Relaxed structures from a DFT study of V on W's site at the 1/2⟨111⟩ 71° mixed dislocation in W (Im-3m)

They can include metastable forms and reference structures, such as a clean host or a free molecule. Learned potentials proposed many of the starting structures, and made any amorphous part.

The defect in the dipole's cell (VW608), relaxed in PBEsol with the first 411 atoms held:
609
Lattice="37.532 0 -0.4553 1.2473 31.2353 0.4388 0 0 8.1959" pbc="T T T"
W 36.922 8.81 -0.157
W 25.342 1.913 -0.13
W 33.29 2.059 -0.055
W 29.279 4.149 -0.1
W 21.42 4.219 -0.142
W 37.208 4.397 -0.07
W 25.363 6.362 -0.116
W 33.159 6.452 -0.11
W 17.566 6.561 -0.118
W 29.231 8.595 -0.12
W 21.526 8.669 -0.101
W 17.797 11.057 -0.054
W 37.399 0.061 0.01
W 13.908 8.953 -0.039
W 6.756 9.249 0.12
W 10.371 11.446 0.058
W 6.653 13.708 0.131
W 2.994 11.273 0.212
W 22.564 31.059 0.244
W 3.523 6.744 0.343
W 30.574 30.956 0.372
W 3.838 2.419 0.469
W 34.691 28.949 0.456
W 7.911 0.322 0.568
W 7.907 4.784 0.565
W 15.943 0.062 0.672
W 20.04 2.066 0.737
W 11.978 2.424 0.666
W 35.546 11.012 0.735
W 27.98 1.911 0.811
W 24.043 4.155 0.781
W 31.907 4.207 0.823
W 16.131 4.413 0.751
W 27.957 6.356 0.797
W 20.171 6.474 0.792
W 35.771 6.537 0.798
W 12.288 6.76 0.789
W 24.091 8.611 0.802
W 31.803 8.641 0.783
W 16.423 8.842 0.838
W 20.313 10.959 0.836
W 35.968 2.169 0.872
W 12.826 11.303 0.92
W 16.62 13.393 0.892
W 16.709 17.959 0.935
W 9.076 9.259 1.008
W 9.16 13.718 0.997
W 12.926 15.843 0.955
W 9.161 18.182 1.005
W 5.337 20.39 1.029
W 12.977 20.359 0.983
W 1.452 22.523 1.033
W 16.852 22.491 0.982
W 9.16 22.655 1.008
W 13.052 24.835 1.013
W 5.264 24.85 1.003
W 1.271 26.945 0.972
W 17.036 26.93 1.043
W 9.16 27.111 1.008
W 5.193 29.272 0.968
W 13.122 29.267 1.047
W 5.451 11.428 1.072
W 1.678 13.475 1.123
W 5.385 15.907 1.051
W 1.591 18.018 1.079
W 21.138 28.942 1.104
W 1.912 8.925 1.174
W 25.244 30.956 1.188
W 2.36 4.516 1.311
W 6.277 6.861 1.318
W 33.258 31.059 1.315
W 2.561 0.18 1.399
W 6.558 2.53 1.437
W 37.383 29.07 1.386
W 10.575 0.283 1.526
W 14.682 2.297 1.61
W 10.719 4.663 1.593
W 22.698 1.971 1.667
W 30.627 1.967 1.747
W 26.66 4.128 1.707
W 18.784 4.309 1.671
W 34.549 4.293 1.742
W 22.768 6.404 1.702
W 30.556 6.389 1.712
W 14.949 6.658 1.708
W 26.66 8.584 1.707
W 18.968 8.748 1.732
W 34.368 8.715 1.682
W 11.452 9.096 1.848
W 15.3 11.17 1.795
W 15.421 15.735 1.838
W 7.911 11.514 1.931
W 11.654 13.638 1.864
W 7.902 15.95 1.929
W 11.69 18.141 1.892
W 15.507 20.279 1.878
W 7.886 20.421 1.924
W 4.017 22.598 1.932
W 11.729 22.629 1.912
W 15.649 24.765 1.923
W 7.863 24.883 1.917
W 3.912 27.032 1.891
W 11.777 27.084 1.933
W 7.839 29.327 1.903
W 4.376 9.074 2.019
W 4.16 13.613 1.998
W 4.102 18.114 1.963
W 15.78 29.173 1.978
W 19.877 31.177 2.043
W 0.517 11.131 2.072
W 27.909 30.916 2.146
W 0.861 6.637 2.158
W 35.952 31.177 2.249
W 5.245 0.282 2.342
W 1.129 2.289 2.257
W 5.096 4.655 2.27
W 9.261 2.533 2.429
W 13.256 0.18 2.469
W 17.369 2.176 2.541
W 9.531 6.867 2.54
W 25.342 1.913 2.602
W 29.279 4.149 2.632
W 21.42 4.219 2.59
W 13.451 4.529 2.555
W 25.363 6.362 2.616
W 33.159 6.452 2.622
W 17.566 6.561 2.614
W 29.231 8.595 2.612
W 21.526 8.669 2.631
W 36.922 8.81 2.575
W 37.399 0.061 2.742
W 33.29 2.059 2.677
W 37.208 4.397 2.662
W 13.908 8.953 2.693
W 17.797 11.057 2.678
W 14.137 13.515 2.74
W 10.371 11.446 2.79
W 10.42 15.925 2.807
W 14.206 18.062 2.78
W 6.628 18.173 2.849
W 10.435 20.409 2.82
W 6.588 22.644 2.835
W 14.294 22.57 2.815
W 2.66 24.786 2.824
W 10.456 24.877 2.831
W 6.541 27.09 2.815
W 2.529 29.18 2.769
W 10.478 29.326 2.844
W 6.756 9.249 2.852
W 2.994 11.273 2.944
W 6.653 13.708 2.863
W 2.88 15.809 2.904
W 2.798 20.323 2.869
W 14.401 27.02 2.856
W 18.451 29.062 2.905
W 22.564 31.059 2.976
W 3.523 6.744 3.075
W 30.574 30.956 3.104
W 3.838 2.419 3.201
W 34.69 28.949 3.188
W 7.911 0.322 3.3
W 7.907 4.784 3.297
W 15.943 0.062 3.404
W 11.978 2.424 3.398
W 27.98 1.911 3.543
W 20.04 2.066 3.469
W 24.043 4.155 3.513
W 16.131 4.413 3.483
W 27.957 6.356 3.529
W 20.171 6.474 3.524
W 35.771 6.537 3.53
W 12.288 6.76 3.521
W 24.091 8.611 3.534
W 31.803 8.641 3.515
W 35.546 11.012 3.467
W 35.968 2.169 3.604
W 31.907 4.207 3.555
W 16.423 8.842 3.57
W 20.313 10.959 3.568
W 16.62 13.393 3.624
W 9.076 9.259 3.741
W 12.826 11.303 3.652
W 9.16 13.718 3.729
W 12.926 15.843 3.687
W 16.709 17.959 3.667
W 9.161 18.182 3.737
W 12.977 20.359 3.715
W 16.852 22.491 3.714
W 9.16 22.655 3.74
W 13.052 24.835 3.745
W 5.264 24.85 3.735
W 1.271 26.945 3.704
W 9.16 27.111 3.74
W 5.193 29.272 3.7
W 5.451 11.428 3.804
W 5.385 15.907 3.783
W 1.591 18.018 3.811
W 5.337 20.39 3.761
W 1.452 22.523 3.765
W 17.036 26.93 3.775
W 21.138 28.942 3.835
W 13.122 29.267 3.779
W 1.912 8.925 3.906
W 1.678 13.475 3.855
W 25.244 30.956 3.92
W 2.36 4.516 4.043
W 6.277 6.861 4.05
W 33.258 31.059 4.047
W 2.561 0.18 4.131
W 37.383 29.07 4.118
W 6.558 2.53 4.169
W 10.576 0.283 4.258
W 14.682 2.297 4.342
W 10.719 4.663 4.325
W 22.698 1.971 4.399
W 26.66 4.128 4.439
W 18.784 4.309 4.403
W 22.768 6.404 4.434
W 30.556 6.389 4.444
W 14.949 6.658 4.44
W 26.66 8.584 4.439
W 34.368 8.715 4.414
W 30.627 1.967 4.479
W 34.549 4.293 4.474
W 18.968 8.748 4.464
W 15.3 11.17 4.526
W 11.452 9.096 4.58
W 11.655 13.638 4.596
W 15.421 15.735 4.57
W 11.69 18.141 4.624
W 15.507 20.279 4.61
W 11.729 22.629 4.644
W 7.863 24.883 4.649
W 3.912 27.032 4.623
W 7.839 29.327 4.635
W 7.911 11.514 4.663
W 4.16 13.613 4.73
W 7.902 15.95 4.661
W 4.102 18.114 4.695
W 7.886 20.421 4.656
W 4.017 22.598 4.664
W 15.649 24.765 4.655
W 11.777 27.084 4.665
W 15.78 29.173 4.71
W 4.376 9.074 4.751
W 0.517 11.131 4.804
W 19.877 31.177 4.775
W 0.861 6.637 4.89
W 27.908 30.916 4.878
W 1.129 2.289 4.989
W 5.096 4.655 5.002
W 35.952 31.177 4.981
W 5.245 0.282 5.074
W 13.256 0.18 5.201
W 9.261 2.533 5.161
W 25.342 1.913 5.334
W 17.369 2.176 5.273
W 21.42 4.219 5.322
W 13.451 4.529 5.287
W 25.363 6.362 5.348
W 17.566 6.561 5.346
W 9.53 6.866 5.272
W 29.231 8.595 5.344
W 36.922 8.81 5.307
W 33.29 2.059 5.409
W 29.279 4.149 5.364
W 37.207 4.397 5.394
W 33.159 6.452 5.354
W 21.526 8.669 5.363
W 13.908 8.953 5.425
W 17.797 11.057 5.41
W 37.399 0.061 5.474
W 10.371 11.446 5.522
W 14.137 13.515 5.472
W 10.42 15.925 5.539
W 14.206 18.062 5.511
W 14.294 22.57 5.547
W 6.541 27.09 5.547
W 2.529 29.18 5.501
W 6.756 9.249 5.584
W 6.653 13.708 5.595
W 2.88 15.809 5.636
W 6.628 18.173 5.581
W 2.798 20.323 5.601
W 10.435 20.409 5.552
W 6.588 22.644 5.567
W 2.66 24.786 5.556
W 10.456 24.877 5.563
W 14.401 27.02 5.588
W 18.451 29.062 5.637
W 10.478 29.326 5.576
W 2.994 11.273 5.676
W 22.564 31.059 5.708
W 3.523 6.744 5.807
W 30.574 30.956 5.836
W 3.838 2.419 5.933
W 34.69 28.949 5.92
W 7.911 0.322 6.032
W 7.907 4.784 6.029
W 15.943 0.062 6.136
W 11.978 2.424 6.13
W 20.04 2.066 6.201
W 24.043 4.155 6.245
W 16.131 4.413 6.215
W 31.803 8.641 6.246
W 35.546 11.012 6.199
W 27.98 1.911 6.275
W 35.968 2.169 6.336
W 31.907 4.207 6.287
W 27.957 6.356 6.261
W 20.171 6.474 6.256
W 35.771 6.537 6.262
W 12.288 6.76 6.253
W 24.091 8.611 6.266
W 16.423 8.842 6.302
W 20.313 10.959 6.3
W 12.826 11.303 6.384
W 16.62 13.393 6.356
W 12.926 15.843 6.419
W 16.709 17.959 6.399
W 12.977 20.359 6.447
W 16.852 22.491 6.446
W 1.271 26.945 6.436
W 5.193 29.272 6.432
W 9.076 9.26 6.472
W 5.451 11.428 6.536
W 9.16 13.718 6.46
W 5.385 15.907 6.515
W 1.591 18.018 6.543
W 9.161 18.182 6.469
W 5.337 20.39 6.493
W 1.452 22.523 6.497
W 9.16 22.655 6.472
W 13.052 24.835 6.477
W 5.264 24.85 6.467
W 17.036 26.93 6.507
W 9.16 27.111 6.472
W 13.122 29.267 6.511
W 1.912 8.925 6.638
W 1.678 13.475 6.587
W 21.138 28.942 6.567
W 25.244 30.956 6.652
W 2.36 4.516 6.775
W 6.277 6.861 6.782
W 33.258 31.059 6.779
W 2.561 0.18 6.863
W 6.558 2.53 6.901
W 37.383 29.07 6.85
W 10.575 0.283 6.99
W 22.698 1.971 7.132
W 14.682 2.297 7.074
W 18.784 4.309 7.135
W 10.719 4.663 7.057
W 34.368 8.715 7.146
W 30.627 1.967 7.211
W 26.66 4.128 7.171
W 34.549 4.293 7.206
W 22.768 6.404 7.166
W 30.556 6.389 7.176
W 14.949 6.658 7.172
W 26.66 8.584 7.171
W 18.968 8.748 7.196
W 11.452 9.096 7.312
W 15.3 11.17 7.259
W 11.654 13.638 7.328
W 15.421 15.735 7.302
W 15.507 20.279 7.342
W 7.911 11.514 7.395
W 7.902 15.95 7.393
W 4.102 18.114 7.427
W 11.69 18.141 7.356
W 7.886 20.421 7.388
W 4.017 22.598 7.396
W 11.729 22.629 7.376
W 15.649 24.765 7.387
W 7.863 24.883 7.381
W 3.912 27.032 7.355
W 11.777 27.084 7.397
W 15.78 29.173 7.442
W 7.839 29.327 7.367
W 4.376 9.074 7.483
W 0.517 11.131 7.536
W 4.16 13.613 7.462
W 19.877 31.177 7.507
W 0.861 6.637 7.622
W 27.909 30.916 7.61
W 1.129 2.289 7.721
W 5.096 4.655 7.734
W 35.952 31.177 7.713
W 5.245 0.282 7.806
W 13.256 0.18 7.933
W 9.261 2.532 7.893
W 17.369 2.176 8.005
W 13.451 4.529 8.019
W 9.531 6.866 8.004
W 14.137 13.515 8.204
W 14.206 18.062 8.244
W 2.529 29.18 8.234
W 10.42 15.925 8.271
W 6.628 18.173 8.313
W 2.798 20.323 8.333
W 10.435 20.409 8.284
W 6.588 22.644 8.299
W 14.294 22.57 8.279
W 2.66 24.786 8.288
W 10.456 24.877 8.295
W 14.401 27.02 8.32
W 6.541 27.09 8.279
W 10.478 29.326 8.308
W 2.88 15.809 8.368
W 18.451 29.062 8.369
W 33.022 10.916 -0.155
W 36.725 13.342 -0.214
W 25.385 10.831 -0.106
W 29.191 13.069 -0.135
W 21.615 13.178 -0.066
W 26.29 24.366 0.171
W 22.37 26.708 0.159
W 26.56 28.705 0.285
W 30.722 26.58 0.446
W 35.299 20.107 0.641
W 34.957 24.6 0.556
W 35.43 15.555 0.689
W 31.653 17.63 0.715
W 31.434 22.162 0.692
W 27.934 10.82 0.79
W 24.132 13.101 0.822
W 31.716 13.127 0.751
W 27.919 15.295 0.785
V 27.91 19.722 0.783
W 20.402 15.505 0.876
W 24.174 17.604 0.85
W 20.525 20.069 0.92
W 24.38 22.141 0.868
W 20.873 24.579 1.006
W 25.103 26.573 1.119
W 29.261 28.707 1.278
W 29.542 24.372 1.398
W 33.458 26.721 1.403
W 37.804 20.226 1.523
W 33.902 22.312 1.538
W 37.58 24.7 1.46
W 34.228 13.222 1.635
W 37.919 15.685 1.569
W 34.137 17.765 1.59
W 30.337 19.806 1.63
W 30.482 10.849 1.685
W 22.844 10.881 1.73
W 26.659 13.06 1.709
W 30.433 15.335 1.663
W 26.672 17.54 1.711
W 26.756 21.953 1.694
W 19.112 13.28 1.779
W 22.898 15.398 1.758
W 19.203 17.847 1.822
W 23.002 19.936 1.796
W 19.4 22.396 1.876
W 23.534 24.476 1.924
W 19.69 26.825 1.963
W 23.843 28.814 2.048
W 27.912 26.451 2.149
W 31.981 28.819 2.246
W 36.144 26.841 2.329
W 36.427 22.427 2.415
W 32.295 24.492 2.371
W 36.725 13.342 2.518
W 32.938 15.431 2.541
W 36.625 17.898 2.471
W 32.81 19.965 2.496
W 25.385 10.831 2.626
W 33.022 10.917 2.577
W 29.191 13.068 2.597
W 25.405 15.322 2.637
W 29.162 17.538 2.578
W 29.061 21.981 2.59
W 21.615 13.178 2.666
W 17.911 15.62 2.723
W 21.687 17.725 2.706
W 25.459 19.792 2.653
W 18.025 20.183 2.769
W 21.916 22.285 2.754
W 18.255 24.677 2.832
W 26.291 24.359 2.898
W 22.371 26.708 2.891
W 26.56 28.704 3.017
W 30.722 26.581 3.178
W 34.957 24.601 3.287
W 35.43 15.555 3.421
W 31.656 17.627 3.447
W 35.297 20.107 3.372
W 31.438 22.164 3.424
W 27.934 10.82 3.522
W 31.717 13.126 3.483
W 27.919 15.292 3.516
W 27.91 19.725 3.502
W 24.131 13.1 3.553
W 20.401 15.505 3.608
W 24.17 17.603 3.582
W 24.374 22.141 3.597
W 20.524 20.069 3.652
W 20.873 24.58 3.738
W 25.104 26.571 3.85
W 29.261 28.707 4.01
W 29.54 24.374 4.13
W 33.458 26.721 4.135
W 37.58 24.701 4.192
W 37.92 15.685 4.301
W 34.138 17.765 4.321
W 37.803 20.226 4.255
W 33.904 22.312 4.269
W 30.482 10.849 4.417
W 26.659 13.06 4.44
W 34.229 13.222 4.367
W 30.434 15.334 4.396
W 26.663 17.524 4.448
W 30.364 19.81 4.37
W 26.747 21.976 4.434
W 22.844 10.881 4.462
W 19.112 13.28 4.511
W 22.897 15.397 4.49
W 23 19.936 4.529
W 19.203 17.847 4.554
W 19.4 22.396 4.609
W 23.534 24.476 4.656
W 19.69 26.826 4.695
W 23.843 28.813 4.78
W 27.912 26.452 4.881
W 31.98 28.818 4.978
W 36.428 22.428 5.147
W 32.295 24.492 5.104
W 36.144 26.841 5.061
W 36.625 17.898 5.203
W 32.821 19.966 5.231
W 33.022 10.917 5.31
W 29.191 13.068 5.33
W 36.725 13.342 5.25
W 32.938 15.432 5.274
W 29.165 17.533 5.315
W 29.063 21.986 5.328
W 25.385 10.831 5.358
W 21.615 13.178 5.398
W 25.402 15.316 5.37
W 21.688 17.725 5.439
W 25.455 19.793 5.391
W 17.911 15.62 5.455
W 18.026 20.183 5.501
W 21.917 22.285 5.487
W 26.293 24.368 5.635
W 18.255 24.677 5.564
W 22.37 26.708 5.623
W 26.56 28.705 5.749
W 30.722 26.579 5.91
W 34.957 24.601 6.019
W 35.3 20.107 6.105
W 31.716 13.127 6.215
W 27.918 15.292 6.249
W 35.431 15.555 6.153
W 31.657 17.628 6.18
W 31.44 22.163 6.158
W 27.934 10.82 6.254
W 24.131 13.1 6.286
W 20.402 15.505 6.34
W 24.171 17.602 6.315
W 27.909 19.725 6.259
W 24.376 22.143 6.332
W 20.527 20.069 6.386
W 20.873 24.58 6.47
W 25.103 26.573 6.583
W 29.261 28.707 6.742
W 29.541 24.365 6.867
W 37.58 24.701 6.924
W 33.458 26.721 6.867
W 37.92 15.685 7.033
W 37.804 20.227 6.987
W 33.905 22.313 7.002
W 30.482 10.849 7.149
W 34.228 13.222 7.099
W 30.431 15.339 7.129
W 34.139 17.764 7.054
W 30.36 19.809 7.108
W 22.844 10.881 7.194
W 26.659 13.059 7.173
W 19.112 13.28 7.243
W 22.896 15.398 7.223
W 26.666 17.529 7.185
W 26.749 21.971 7.172
W 19.203 17.847 7.286
W 23.011 19.936 7.263
W 19.401 22.396 7.34
W 23.534 24.477 7.388
W 19.69 26.826 7.427
W 23.843 28.814 7.512
W 27.913 26.45 7.614
W 31.981 28.819 7.71
W 32.295 24.492 7.836
W 36.144 26.841 7.793
W 36.625 17.898 7.936
W 36.428 22.428 7.879
W 32.937 15.432 8.006
W 32.819 19.966 7.964
W 25.403 15.318 8.103
W 29.155 17.549 8.053
W 25.482 19.789 8.131
W 29.054 21.964 8.068
W 17.911 15.62 8.187
W 21.689 17.726 8.17
W 18.025 20.183 8.233
W 21.919 22.284 8.218
W 18.255 24.677 8.295
